Simulation summary

Q: What does ωB97M-V//ωB97X-D3(BJ) give for gaseous AsMe2(tBu) (name: (tert-butyl)dimethylarsine)?
A: The proportion of As 4p character in the vertically ionised molecular orbital is 61 %, the proportion of C 2p character in the vertically ionised molecular orbital is 18 %, the proportion of As 4s character in the vertically ionised molecular orbital is 11 %, the proportion of H 1s character in the vertically ionised molecular orbital is 8 % and the r_rms (ionized orbital, vertical ionization) is 1.8 angstrom.